First-principles data

formula, symmetry, system, method, remark, result
C2Ta2Ti, C2/c, "(110) surface plane, d_slab = 8.8 Å", r²SCAN, -, work function Φ 3.7 eV
LaPo4Y3, Pm-3m, -, HISS, doubtful: the cell and its end members may not have kept one structure, "energy of mixing ΔE_mix (reference states: LaPo and YPo, both in space group Fm-3m) 24.09 meV per atom"